Calculated properties

Q: What does HSE06 with spin–orbit coupling give for free carriers (electrons) in MgSc2HfO6 in R3?
A: The Seebeck coefficient at 900 K and a carrier concentration of 1e+18 cm⁻³ is -884 μV K⁻¹, the Seebeck coefficient at 900 K and a carrier concentration of 1e+19 cm⁻³ is -685 μV K⁻¹, the Seebeck coefficient at 900 K and a carrier concentration of 1e+20 cm⁻³ is -487 μV K⁻¹ and the Seebeck coefficient at 900 K and a carrier concentration of 1e+21 cm⁻³ is -288 μV K⁻¹.

Q: What does r2SCAN with spin–orbit coupling give for free carriers (electrons) in PbO2 (lead dioxide) in C2/m (remark: The undoped crystal's own electrons and holes change the coefficient by 10 μV/K or more up to 10¹⁸ per cm³ at 300 K, up to 10¹⁹ at 600 K and up to 10¹⁹ at 900 K, and the second set's often at heavier doping and lower temperature too. Those values hang on the gap, and on giving electrons and holes the same relaxation time. r2SCAN usually makes a gap too narrow. HSE06 gives these bands a gap of 0.77 eV)?
A: The Seebeck coefficient at 900 K and a carrier concentration of 1e+18 cm⁻³ is -101 μV K⁻¹, the Seebeck coefficient at 900 K and a carrier concentration of 1e+19 cm⁻³ is -102 μV K⁻¹ and the Seebeck coefficient at 900 K and a carrier concentration of 1e+20 cm⁻³ is -86 μV K⁻¹.

Task: estimate the r2SCAN with spin–orbit coupling result for holes in TbP in Fm-3m (remark: The undoped crystal's own electrons and holes change the coefficient by 10 μV/K or more up to 10²⁰ per cm³ at 300 K, up to 10²¹ at 600 K and up to 10²¹ at 900 K, and the second set's often at heavier doping and lower temperature too. Those values, of which some even have their sign reversed, hang on the overlap, and on giving electrons and holes the same relaxation time. r2SCAN can close a real gap. In the DFT code and without spin-orbit coupling, HSE06 gives these bands no gap).
Answer: Seebeck coefficient at 900 K and a carrier concentration of 1e+18 cm⁻³ -12 μV K⁻¹, Seebeck coefficient at 900 K and a carrier concentration of 1e+19 cm⁻³ -11 μV K⁻¹, Seebeck coefficient at 900 K and a carrier concentration of 1e+20 cm⁻³ -7 μV K⁻¹ and Seebeck coefficient at 900 K and a carrier concentration of 1e+21 cm⁻³ 33 μV K⁻¹

Q: What does HSE06 with spin–orbit coupling give for free carriers (electrons) in BaTiGeO5 in C2/c?
A: The Seebeck coefficient at 900 K and a carrier concentration of 1e+18 cm⁻³ is -751 μV K⁻¹, the Seebeck coefficient at 900 K and a carrier concentration of 1e+19 cm⁻³ is -553 μV K⁻¹, the Seebeck coefficient at 900 K and a carrier concentration of 1e+20 cm⁻³ is -357 μV K⁻¹ and the Seebeck coefficient at 900 K and a carrier concentration of 1e+21 cm⁻³ is -172 μV K⁻¹.

Task: estimate the r2SCAN with spin–orbit coupling result for holes in the valence band of BaO2 (barium peroxide) in C2/c.
Answer: Seebeck coefficient at 900 K and a carrier concentration of 1e+18 cm⁻³ 891 μV K⁻¹, Seebeck coefficient at 900 K and a carrier concentration of 1e+19 cm⁻³ 693 μV K⁻¹, Seebeck coefficient at 900 K and a carrier concentration of 1e+20 cm⁻³ 495 μV K⁻¹ and Seebeck coefficient at 900 K and a carrier concentration of 1e+21 cm⁻³ 298 μV K⁻¹

Task: estimate the r2SCAN with spin–orbit coupling result for free carriers (electrons) in Ag3PS4 (silver thiophosphate) in P-43n.
Answer: Seebeck coefficient at 900 K and a carrier concentration of 1e+18 cm⁻³ -458 μV K⁻¹, Seebeck coefficient at 900 K and a carrier concentration of 1e+19 cm⁻³ -267 μV K⁻¹ and Seebeck coefficient at 900 K and a carrier concentration of 1e+20 cm⁻³ -114 μV K⁻¹

Q: What does HSE06 with spin–orbit coupling give for free carriers (electrons) in BaCuScTeSe2 in Cmcm?
A: The Seebeck coefficient at 900 K and a carrier concentration of 1e+18 cm⁻³ is -539 μV K⁻¹, the Seebeck coefficient at 900 K and a carrier concentration of 1e+19 cm⁻³ is -400 μV K⁻¹, the Seebeck coefficient at 900 K and a carrier concentration of 1e+20 cm⁻³ is -212 μV K⁻¹ and the Seebeck coefficient at 900 K and a carrier concentration of 1e+21 cm⁻³ is -77 μV K⁻¹.

Task: estimate the HSE06 with spin–orbit coupling result for electrons in CaCuSb in P63/mmc.
Answer: Seebeck coefficient at 900 K and a carrier concentration of 1e+18 cm⁻³ -6 μV K⁻¹, Seebeck coefficient at 900 K and a carrier concentration of 1e+19 cm⁻³ -37 μV K⁻¹, Seebeck coefficient at 900 K and a carrier concentration of 1e+20 cm⁻³ -235 μV K⁻¹ and Seebeck coefficient at 900 K and a carrier concentration of 1e+21 cm⁻³ -179 μV K⁻¹

Task: estimate the HSE06 with spin–orbit coupling result for holes in SrCuScSe3 in P21/m.
Answer: Seebeck coefficient at 900 K and a carrier concentration of 1e+18 cm⁻³ 656 μV K⁻¹, Seebeck coefficient at 900 K and a carrier concentration of 1e+19 cm⁻³ 465 μV K⁻¹, Seebeck coefficient at 900 K and a carrier concentration of 1e+20 cm⁻³ 269 μV K⁻¹ and Seebeck coefficient at 900 K and a carrier concentration of 1e+21 cm⁻³ 93 μV K⁻¹

Task: estimate the r2SCAN with spin–orbit coupling result for free carriers (electrons) in Nb9VO25 in I-4.
Answer: Seebeck coefficient at 900 K and a carrier concentration of 1e+18 cm⁻³ -682 μV K⁻¹, Seebeck coefficient at 900 K and a carrier concentration of 1e+19 cm⁻³ -484 μV K⁻¹, Seebeck coefficient at 900 K and a carrier concentration of 1e+20 cm⁻³ -287 μV K⁻¹ and Seebeck coefficient at 900 K and a carrier concentration of 1e+21 cm⁻³ -112 μV K⁻¹

Q: What does HSE06 with spin–orbit coupling give for free carriers (electrons) in AgAsF6 (silver hexafluoroarsenate) in R-3?
A: The Seebeck coefficient at 900 K and a carrier concentration of 1e+18 cm⁻³ is -576 μV K⁻¹, the Seebeck coefficient at 900 K and a carrier concentration of 1e+19 cm⁻³ is -378 μV K⁻¹ and the Seebeck coefficient at 900 K and a carrier concentration of 1e+20 cm⁻³ is -190 μV K⁻¹.

Task: estimate the HSE06 with spin–orbit coupling result for holes in Zn2SnGeN4 in Pmn21.
Answer: Seebeck coefficient at 900 K and a carrier concentration of 1e+18 cm⁻³ 718 μV K⁻¹, Seebeck coefficient at 900 K and a carrier concentration of 1e+19 cm⁻³ 520 μV K⁻¹, Seebeck coefficient at 900 K and a carrier concentration of 1e+20 cm⁻³ 328 μV K⁻¹ and Seebeck coefficient at 900 K and a carrier concentration of 1e+21 cm⁻³ 173 μV K⁻¹

Task: estimate the HSE06 with spin–orbit coupling result for free carriers (electrons) in Ba2AlH7 in C2/c.
Answer: Seebeck coefficient at 900 K and a carrier concentration of 1e+18 cm⁻³ -729 μV K⁻¹, Seebeck coefficient at 900 K and a carrier concentration of 1e+19 cm⁻³ -531 μV K⁻¹, Seebeck coefficient at 900 K and a carrier concentration of 1e+20 cm⁻³ -333 μV K⁻¹ and Seebeck coefficient at 900 K and a carrier concentration of 1e+21 cm⁻³ -142 μV K⁻¹

Task: estimate the r2SCAN with spin–orbit coupling result for holes in the valence band of SrCdGe in Pnma (remark: The undoped crystal's own electrons and holes change the coefficient by 10 μV/K or more up to 10²⁰ per cm³ at 300 K, up to 10²⁰ at 600 K and up to 10²¹ at 900 K, and the second set's often at heavier doping and lower temperature too. Those values, of which some even have their sign reversed, hang on the overlap, and on giving electrons and holes the same relaxation time. r2SCAN can close a real gap. HSE06 gives these bands no gap).
Answer: Seebeck coefficient at 900 K and a carrier concentration of 1e+18 cm⁻³ -35 μV K⁻¹, Seebeck coefficient at 900 K and a carrier concentration of 1e+19 cm⁻³ -33 μV K⁻¹, Seebeck coefficient at 900 K and a carrier concentration of 1e+20 cm⁻³ -17 μV K⁻¹ and Seebeck coefficient at 900 K and a carrier concentration of 1e+21 cm⁻³ 54 μV K⁻¹

Q: What does r2SCAN with spin–orbit coupling give for holes in the valence band of Cs2ZrSe3 in Cmcm?
A: The Seebeck coefficient at 900 K and a carrier concentration of 1e+18 cm⁻³ is 696 μV K⁻¹, the Seebeck coefficient at 900 K and a carrier concentration of 1e+19 cm⁻³ is 498 μV K⁻¹, the Seebeck coefficient at 900 K and a carrier concentration of 1e+20 cm⁻³ is 300 μV K⁻¹ and the Seebeck coefficient at 900 K and a carrier concentration of 1e+21 cm⁻³ is 113 μV K⁻¹.

Q: What does r2SCAN with spin–orbit coupling give for free carriers (electrons) in cubic perovskite strontium zirconate?
A: The Seebeck coefficient at 900 K and a carrier concentration of 1e+18 cm⁻³ is -690 μV K⁻¹, the Seebeck coefficient at 900 K and a carrier concentration of 1e+19 cm⁻³ is -492 μV K⁻¹, the Seebeck coefficient at 900 K and a carrier concentration of 1e+20 cm⁻³ is -298 μV K⁻¹ and the Seebeck coefficient at 900 K and a carrier concentration of 1e+21 cm⁻³ is -130 μV K⁻¹.

Q: What does r2SCAN with spin–orbit coupling give for free carriers (electrons) in pyrochlore calcium pyrotantalate?
A: The Seebeck coefficient at 900 K and a carrier concentration of 1e+18 cm⁻³ is -752 μV K⁻¹, the Seebeck coefficient at 900 K and a carrier concentration of 1e+19 cm⁻³ is -554 μV K⁻¹, the Seebeck coefficient at 900 K and a carrier concentration of 1e+20 cm⁻³ is -357 μV K⁻¹ and the Seebeck coefficient at 900 K and a carrier concentration of 1e+21 cm⁻³ is -171 μV K⁻¹.

Task: estimate the r2SCAN with spin–orbit coupling result for free carriers (electrons) in YbAgBi in P6_3mc (remark: The undoped crystal's own electrons and holes change the coefficient by 10 μV/K or more up to 10²¹ per cm³ at 300 K, up to 10²¹ at 600 K and up to 10²¹ at 900 K, and the second set's often at heavier doping and lower temperature too. Those values hang on the overlap, and on giving electrons and holes the same relaxation time. r2SCAN can close a real gap).
Answer: Seebeck coefficient at 900 K and a carrier concentration of 1e+18 cm⁻³ -83 μV K⁻¹, Seebeck coefficient at 900 K and a carrier concentration of 1e+19 cm⁻³ -83 μV K⁻¹, Seebeck coefficient at 900 K and a carrier concentration of 1e+20 cm⁻³ -82 μV K⁻¹ and Seebeck coefficient at 900 K and a carrier concentration of 1e+21 cm⁻³ -75 μV K⁻¹

Q: What does HSE06 with spin–orbit coupling give for free carriers (electrons) in CaTa2O6 (calcium metatantalate) in C2/m?
A: The Seebeck coefficient at 900 K and a carrier concentration of 1e+18 cm⁻³ is -760 μV K⁻¹, the Seebeck coefficient at 900 K and a carrier concentration of 1e+19 cm⁻³ is -562 μV K⁻¹, the Seebeck coefficient at 900 K and a carrier concentration of 1e+20 cm⁻³ is -366 μV K⁻¹ and the Seebeck coefficient at 900 K and a carrier concentration of 1e+21 cm⁻³ is -185 μV K⁻¹.

Task: estimate the r2SCAN with spin–orbit coupling result for holes in the valence band of α-potassium yttrium tungstate (remark: The holes are so heavy that they may hop rather than move in bands, which the calculation assumes).
Answer: Seebeck coefficient at 900 K and a carrier concentration of 1e+18 cm⁻³ 844 μV K⁻¹, Seebeck coefficient at 900 K and a carrier concentration of 1e+19 cm⁻³ 645 μV K⁻¹, Seebeck coefficient at 900 K and a carrier concentration of 1e+20 cm⁻³ 447 μV K⁻¹ and Seebeck coefficient at 900 K and a carrier concentration of 1e+21 cm⁻³ 250 μV K⁻¹

Task: estimate the HSE06 with spin–orbit coupling result for free carriers (electrons) in WSe2 (tungsten diselenide) in P-6m2.
Answer: Seebeck coefficient at 900 K and a carrier concentration of 1e+18 cm⁻³ -711 μV K⁻¹, Seebeck coefficient at 900 K and a carrier concentration of 1e+19 cm⁻³ -514 μV K⁻¹, Seebeck coefficient at 900 K and a carrier concentration of 1e+20 cm⁻³ -322 μV K⁻¹ and Seebeck coefficient at 900 K and a carrier concentration of 1e+21 cm⁻³ -161 μV K⁻¹

Q: What does r2SCAN with spin–orbit coupling give for holes in the valence band of Ca[B(OH)4]2·2H2O in P2/c?
A: The Seebeck coefficient at 900 K and a carrier concentration of 1e+18 cm⁻³ is 836 μV K⁻¹, the Seebeck coefficient at 900 K and a carrier concentration of 1e+19 cm⁻³ is 637 μV K⁻¹, the Seebeck coefficient at 900 K and a carrier concentration of 1e+20 cm⁻³ is 439 μV K⁻¹ and the Seebeck coefficient at 900 K and a carrier concentration of 1e+21 cm⁻³ is 243 μV K⁻¹.

Task: estimate the HSE06 with spin–orbit coupling result for electrons in Sr2Ca2As2O in I4/mmm.
Answer: Seebeck coefficient at 900 K and a carrier concentration of 1e+18 cm⁻³ -498 μV K⁻¹, Seebeck coefficient at 900 K and a carrier concentration of 1e+19 cm⁻³ -303 μV K⁻¹ and Seebeck coefficient at 900 K and a carrier concentration of 1e+20 cm⁻³ -132 μV K⁻¹

Q: What does r2SCAN with spin–orbit coupling give for free carriers (electrons) in Y6NiBr10 in P-1 (remark: The undoped crystal's own electrons and holes change the coefficient by 10 μV/K or more up to 10¹⁸ per cm³ at 600 K and up to 10¹⁹ at 900 K, and the second set's often at heavier doping and lower temperature too. Those values hang on the gap, and on giving electrons and holes the same relaxation time. r2SCAN usually makes a gap too narrow. HSE06 gives these bands a gap of 0.86 eV)?
A: The Seebeck coefficient at 900 K and a carrier concentration of 1e+18 cm⁻³ is -268 μV K⁻¹, the Seebeck coefficient at 900 K and a carrier concentration of 1e+19 cm⁻³ is -334 μV K⁻¹, the Seebeck coefficient at 900 K and a carrier concentration of 1e+20 cm⁻³ is -302 μV K⁻¹ and the Seebeck coefficient at 900 K and a carrier concentration of 1e+21 cm⁻³ is -118 μV K⁻¹.